Simulation summary

* CsTaO3 (space group Pm-3m): HSE06, on the structure from r²SCAN electronic contribution to the relative permittivity at the HSE06 level 5.23